First-principles data

| formula | case | functional | remark | result |
|---|---|---|---|---|
| CH3-terminated amorphous SiO2 (4.1 Si-CH3 nm⁻²) | N atom (bonded to 3 C; one of 2 alike) of intact adsorbed 1,3-dimethylimidazol-2-ylidene, 0.69 nm⁻² coverage | r2SCAN ΔSCF on r2SCAN+rVV10 geometries | not checked against measurements; one small patch, and a learned potential made the glass | core-level N 1s binding-energy shift (relative to N bonded to 3 C in gaseous IMe) 0.74 eV; initial-state part of the N 1s shift (relative to N bonded to 3 C in gaseous IMe) 1.71 eV; final-state (screening) part of the N 1s shift (relative to N bonded to 3 C in gaseous IMe) -0.97 eV |
| β-Si3N4(0001) with 6.0 NH2 and 6.0 NH per nm² | N atom (in CH5InN; bonded to 2 H and In; accepting 2 H bonds from N) of the adsorbed product of the step N-InMe2* + NH3 → N-InMe(NH2)* + CH4 (earlier: InMe3 binds at N-H and loses Me as CH4), coverage 0.67 per nm² | HSE06 ΔSCF on r2SCAN+rVV10 geometries | not checked against measurements; the product may have lower forms | ΔE_B(N 1s) relative to N bound to 3 H in NH3(g) -3.87 eV |